Simulation summary

At the r2SCAN with HSE06 band edges level, interstitial H (Hᵢ) in Ga₂GeNa₂O₆ (space group C2/m) (remark: further charges may be stable) shows an unpaired electron count at charge +1 of 0.00 and an unpaired electron count at charge 0 of 1. According to HSE06, the vacancy-Te pair (Va_Sb–Te_Sb) in GaSb (remark: the host may rearrange around Te_Sb–v_Sb(+2); Te_Sb–v_Sb can rearrange into a lower defect; v_Sb can rearrange into a lower defect) has a binding energy of the complex (positive if bound) for Te_Sb• + Va_Sb• -> (Te_Sb-Va_Sb)•• of 0.04 eV. At the HSE06 level, a vacant O site (Va_O) in CuNbO₃ (space group C2/m) (site 4i at 0.13 0 0.44) (remark: further charges may be stable) shows a (+2/0) charge transition level above the VBM of 1.44 eV and a (+2/0) charge transition level below the CBM of 0.76 eV. According to HSE06, Cl on O's site in YScO3 (space group Ibca) (site 16f at 0.12 0.11 0.16) has a (+1/0) charge transition level above the VBM of 4.84 eV, a (+1/0) charge transition level below the CBM of 0.80 eV, a (0/-1) charge transition level above the VBM of 5.26 eV and a (0/-1) charge transition level below the CBM of 0.37 eV. According to r2SCAN with HSE06 band edges, F on O's site in SrSnSi3O9 (space group P-6c2) (site 12l at 0.09 0.4 0.11, in the growth that favours it most) has a formation energy E_f of the defect with charge +1 for a Fermi level at the top of the valence band of -1.95 eV, a formation energy E_f of the defect with charge 0 for a Fermi level at the top of the valence band of 2.75 eV and a formation energy E_f of the defect with charge -1 for a Fermi level at the top of the valence band of 7.04 eV. According to r2SCAN with HSE06 band edges, C vacancy in MgB12C2 (space group Imma) (remark: further charges may be stable) has a ZPL energy for hole capture by the -1 charge state of 1.65 eV, a reorganization energy for hole capture by the q = -1 defect of 0.30 eV, a ⟨ħω⟩ (h⁺ capture, initial q = -1) of 77 meV, a Huang–Rhys factor S (lower bound, hole capture, q = -1) of 3.9, a classical barrier height E_b for nonradiative h⁺ capture at q = -1 of 1.52 eV and a free-to-bound emission peak (radiative hole capture, initial q = -1) of 1.35 eV. According to r2SCAN+U, an As₂Co₂O₈Sr(001) slab (space group P1̄) (terminated by Sr over 2 O, from the bulk band edges) has a conduction band minimum below the vacuum level of 1.8 eV. At the HSE06 level, an Ag₂CdS₂Se₂Si(110) slab (space group C2) (terminated by a half layer of Cd over Se, from the bulk band edges) shows a conduction band minimum below the vacuum level of 4.2 eV. At the r2SCAN+rVV10 with HSE06 band edges level, S on Sn's site in Sn2TeS3 (space group C2/m) (site 4i at 0.25 0 0.5, in the growth that favours it most) (remark: further charges may be stable) shows a formation energy E_f of the defect with charge +2 for a Fermi level at the top of the valence band of 2.08 eV, a formation energy E_f of the defect with charge +1 for a Fermi level at the top of the valence band of 2.64 eV and a formation energy E_f of the defect with charge 0 for a Fermi level at the top of the valence band of 2.49 eV. According to r2SCAN with HSE06 band edges, an Er atom occupying a Ti lattice site (Er_Ti) in baddeleyite-type O₂Ti has a full width at half maximum of the emission band at 300 K for electron capture at charge 0 of 0.61 eV. According to r2SCAN with HSE06 band edges, scheelite LuO₄V (remark: only lower bounds) has a p-type pinning energy E_pin(p) − E_VBM of 1.27 eV and a depth of the n-type pinning level below E_C of -0.31 eV. At the r2SCAN+rVV10 level, I₇Nb₃Te (space group P6₃mc) shows a cell volume per atom of 32 Å³ per atom. According to HSE06, a random substitutional alloy of CdTe₁₋ₓSeₓ (x = 0.114) (space group F4̄3m) has a calculated energy gap of 1.5 eV. According to HSE06, a Te antisite on the Tl site (Te_Tl) in LuTe₂Tl (space group R3̄m) has a (0/-1) charge transition level above the VBM of 0.00 eV and a (0/-1) charge transition level below the CBM of 0.96 eV. At the r2SCAN+U level, BiNiO₆Te (space group P3̄1c) shows a net magnetization of 0.1 μB/atom. According to r2SCAN+U, a random substitutional alloy of Ca(VₓAl₁₋ₓ)₂O₄ (x = 0.125) (space group Pnma) has a ΔE_mix of 6.9 meV/atom, a regular-solution interaction parameter of 0.220 eV per shared site, a D_calc of 4.07 g cm⁻³ and an excess volume over the linear Vegard interpolation between end members of 0.1 %. According to r2SCAN with HSE06 band edges, a B atom occupying a C lattice site (B_C) in C₃Mg₂ (space group Pnnm) (site 2a at 0 0 0, in the growth that favours it most) (remark: further charges may be stable) has a defect formation energy E^f for a mid-gap Fermi level of 0.41 eV. At the HSE06 level, the vacancy-Ta pair (Va_O–Ta_Hf) in ordered Hf₀.₅Zr₀.₅O₂ (space group Pc) (an ordered alloy) (remark: some electrons of Ta_Hf–v_O(-5) may be the host's own; Ta_Hf–v_O(-5) may not be converged; shallow levels aren't counted) shows a lowest stable charge state of -5 e. According to HSE06, the H-Mo pair (Hᵢ–Mo_W) in 2H-Se₂W (space group P6₃/mmc) has a net spin moment at charge +1 of 0 μB and a net spin moment at charge 0 of 1 μB. According to r2SCAN with HSE06 band edges, a vacant Be site (Va_Be) in Be₂K₂Na₄O₅ (space group P4₂/mnm) (in the growth that favours it most) has a formation energy E_f of the defect with charge +2 for a Fermi level at the top of the valence band of 0.61 eV, a formation energy E_f of the defect with charge +1 for a Fermi level at the top of the valence band of 1.18 eV, a formation energy E_f of the defect with charge -1 for a Fermi level at the top of the valence band of 3.46 eV and a formation energy E_f of the defect with charge -2 for a Fermi level at the top of the valence band of 6.47 eV. According to r²SCAN, the (110) surface of spinel ZnGa2O4 (space group Fd-3m) (ending in half a plane of O over half a plane of Ga, half a plane of O and ZnGaO2, from the bulk band edges) has a VBM depth below vacuum of 7.7 eV. According to r²SCAN, the (001) surface of FeB (space group I41/amd) (ending in Fe over B) has a change in distance of the outermost Fe atoms from the slab midplane on relaxation of -0.18 Å. According to r²SCAN, indium dissolved at low concentration in ordered Sn₀.₁₂₅Ge₀.₈₇₅ (space group P4̄3m) (remark: it replaces Ge; with a chemical potential of 0.0 eV for the replaced atom) has a solution energy relative to the elemental solute of 0.32 eV. At the r²SCAN level, a neutral vacant O site (Va_O) in Ba₇Ir₆O₁₉ (space group C2/m) (site 4i at 0.2 0 0.11, O-rich) shows an energy of formation of 2.8 eV. According to PBE0, the Zn-N pair (Zn_Sn–N_O) in rutile O₂Sn (space group P4₂/mnm) (remark: N_O(+4) may not be converged; the host may rearrange around N_O(+4)) has a binding energy of the complex (positive if bound) for N_O•••• + Zn_Sn′ -> (N_O-Zn_Sn)••• of 6.22 eV. According to r²SCAN, a random substitutional alloy of Mo₂.₅Ta₂.₅Si₃ (space group I4/mcm) has an enthalpy of formation of -0.5 eV atom⁻¹. At the r²SCAN level, the (130) surface of Ti4SiN2 (space group Cmcm) (ending in Si over Ti) shows a surface formation energy of 1.7 J m⁻². According to r2SCAN with HSE06 band edges, a vacant N site (Va_N) in CN₂O₂Sm₂ (space group P3̄m1) (remark: further charges may be stable; 4f levels left out) has a (-2/-3) charge transition level above the VBM of 4.87 eV and a (-2/-3) charge transition level below the CBM of 0.17 eV. At the HSE06 level, B vacancy in Tl3BS3 (space group P21/m) shows a (+1/-1) charge transition level above the VBM of 0.91 eV, a (+1/-1) charge transition level below the CBM of 0.84 eV, a (-1/-3) charge transition level above the VBM of 1.26 eV and a (-1/-3) charge transition level below the CBM of 0.50 eV. According to r2SCAN+rVV10 with HSE06 band edges, a Sb antisite on the Ga site (Sb_Ga) in ordered Ga₀.₇₅Al₀.₂₅Sb (space group P4̄3m) (remark: further charges may be stable) has a ZPL energy for electron capture by the +2 charge state of 0.74 eV, a Franck–Condon shift for electron capture at charge +2 of 0.09 eV, a mean energy of the phonons coupled to electron capture by a center of charge +2 of 21 meV, a lower bound on the electron–phonon coupling strength (Huang–Rhys S) for electron capture at defect charge +2 of 4.3, a classical electron capture barrier for charge state +2 of 1.20 eV and a vertical emission energy for radiative electron capture by the +2 state of 0.65 eV. At the r²SCAN level, a neutral vacant Al site (Va_Al) in AlHf₃N (space group Cmcm) (Al-rich) shows an energy of formation with atoms fixed at their unrelaxed positions of 3.21 eV. According to r2SCAN+U, the (10-10) surface of SrCaVF6 (space group P-31c) (ending in Ca (out of CaVF2) over 2 F, VF2 (out of CaVF2) and 2 F) has an occupied surface-state energy referenced to the valence band top of 0.44 eV and a direction-averaged surface stress (tensile positive) of 0.1 N/m.